r2SCAN+rVV10 gives a (0001)-oriented Ga2CaH2 surface (space group P-3m1, No. 164) an E_surf of 0.85 J m⁻².

DD-r2SCANH with spin-orbit coupling predicts that Hg3Tl2Te4 (space group C2/c, No. 15) has a DD-r²SCANH direct–fundamental gap difference E_g,dir − E_g of 0.00 eV.

r2SCAN meta-GGA predicts that Li8As2Te (space group R-3m, No. 166) has a bulk modulus K of 33 GPa.

HSE06 hybrid DFT predicts that Be2ZnTe3 (space group Cc, No. 9) has a V/N of 24.4 Å³/atom.